At the LDA level, CsRbNa2Zn2S4 [C2] (remark: doubtful: it includes the strain energy of another functional's geometry) shows an energy of mixing ΔE_mix (reference states: CsNaZnS₂ and RbNaZnS₂, both in space group C2/c) of 0.933 meV/atom.